Formula & System & Method & Remark & Bader charge of the reacting O atom at the transition state [e] & Bader charge of the reacting H atom at the transition state [e] & Bader charge of the reacting Hf atom at the transition state [e] & Bader charge of the reacting I atom at the transition state [e] \\
\hline
amorphous SiO$_{2}$ with 4.1 OH per 100 Å² of surface & reaction O-H* + HfI4 → O-HfI3* + HI at a full inhibitor layer of trimethoxy(propyl)silane (bound by Si(nPr)(OMe)3 + H* → SiC5H13O2* + CH4O; 2.8 per nm²), supercell area of 1.45 nm² & r2SCAN+rVV10 & one patch of a glass that a learned potential made; the slab has a lower form & -1.50 & 0.04 & 2.35 & 0.01 \\